| crystal | space group | case | functional | remark | result |
|---|---|---|---|---|---|
| Ti-Ni compound TiNi7 | P-6m2 | - | DFT-PBEsol | - | spin polarization near E_F -44.93 %; arithmetic mean of the Voigt and Reuss shear moduli 82.73 GPa; polycrystalline Young's modulus (Hill) 220.7 GPa; C11 340.7 GPa; C12 174.3 GPa; C13 143.0 GPa |
| Co-Ru-Al compound Co2RuAl4 | R3m | - | HISS | - | spin polarization near E_F -21.58 %; maximum local spin moment 2.069 μB |
| Er-Zr-Bi compound ErZrBi | P4/nmm | at 3 GPa | DFT-HSE06 | - | spin polarization near E_F -76.47 %; maximum local spin moment 2.274 μB |
| Pt-Co-Ni compound Pt3Co4Ni | Pm | - | DFT-PBEsol | - | spin polarization near E_F -66.55 %; maximum local spin moment 1.923 μB |
| Ta2Co7 | C2/m | - | DFT-r2SCAN | - | spin polarization near E_F -42.37 %; maximum local spin moment 1.724 μB |
| Ca2FeN2 (calcium iron nitride) | C2/m | - | MS0 | not the ground state | spin polarization near E_F -53.69 %; maximum local spin moment 1.628 μB |
| Yb2NiPdSb2 | P-4m2 | on the lattice of Yb2PdPtSb2 | DFT-PBEsol | - | spin polarization near E_F -62.40 %; maximum local spin moment 0.247 μB; isotropic Poisson ratio (VRH) 0.282; longitudinal wave speed c_L in a polycrystal 3.463 km/s; transverse sound velocity v_t of the polycrystalline aggregate 1.908 km/s; Debye temperature from elastic wave velocities 222.4 K |
| SrMn3O4 | P4/mmm | - | DFT-r2SCAN | doubtful | spin polarization near E_F -8.43 % |
| Co-Mo compound Co5Mo3 | P4/mmm | - | MS-B86bl | not the ground state | spin polarization near E_F -4.86 %; maximum local spin moment 1.589 μB |
| CrTiH5 (chromium titanium hydride) | Immm | - | DFT-HSE06 | doubtful | spin polarization near E_F -50.67 % |
| Eu-Pt-Ag compound EuPt4Ag | F-43m | - | LDA (VWN) | not the ground state | spin polarization near E_F 58.29 %; maximum local spin moment 6.484 μB |
| Gd2Pd6In | P-3m1 | -0.75% uniaxial strain along [0001] | DFT-HSE06 | - | spin polarization near E_F 5.89 %; maximum local spin moment 7.098 μB; energy difference ΔE with respect to the unstrained lattice 0.243 meV/atom; σ (uniaxial, tension positive) -0.513 GPa |
| RuPd2Pt6 | Immm | - | DFT-r2SCAN | doubtful | spin polarization near E_F -5.28 % |
| ordered Mn2FeAl0.5Ga0.5 | Pmmm | - | DFT-PBEsol | - | spin polarization near E_F 6.39 %; maximum local spin moment 1.904 μB |
| MnCo2Al | P42/mmc | - | DFT-r2SCAN | - | spin polarization near E_F 33.83 %; maximum local spin moment 3.114 μB; total energy with respect to the Fm-3m-ordered phase 45.31 meV/atom |
| CeCoSi (cerium cobalt silicide) | P4/nmm | +0.75% uniaxial strain along [001] | DFT-PBEsol | - | spin polarization near E_F 76.75 %; maximum local spin moment 0.630 μB; energy difference ΔE with respect to the unstrained lattice 0.124 meV/atom; σ (uniaxial, tension positive) 0.514 GPa |